Computed values

LAK with a full core hole on r²SCAN geometries run on amorphous In-Ga-Zn oxide (In:Ga:Zn = 1:2:1), O atom (neighbours Ga at 1.85 Å (which has 4 O), Ga at 1.97 Å (5 O), In at 2.10 Å (5 O)), defect-free, quenched sample 2, 1 eV broadening, energy scale calibrated to ZnO's measured peak (remark: not checked against measurements; a learned potential made the glass) finished: σ_peak (O K-edge absorption, 1st of 2 peaks) = 0.86 Mb, peak absorption cross section at the oxygen K edge (2nd peak out of 2) = 1.06 Mb
r²SCAN with half a core hole run on amorphous 1:3:6 indium-gallium-zinc oxide, O atom (neighbours Zn at 1.88 Å (which has 4 O), Zn at 1.99 Å (4 O), Zn at 2.03 Å (4 O), Zn at 2.09 Å (4 O); 3.8 Å from the defect) at an O vacancy (charge 0; the missing O was bonded to 2 Ga and 2 Zn; nearest metals Ga at 1.4 Å, Ga at 1.6 Å, Zn at 2.1 Å, Zn at 2.5 Å and Zn at 3.3 Å), broadening width 1 eV, energies corrected to reproduce the experimental peak in ZnO (remark: not checked against measurements; a learned potential made the glass) finished: σ_peak (O K-edge absorption, 1st of 2 peaks) = 1.12 Mb, peak absorption cross section at the oxygen K edge (2nd peak out of 2) = 0.63 Mb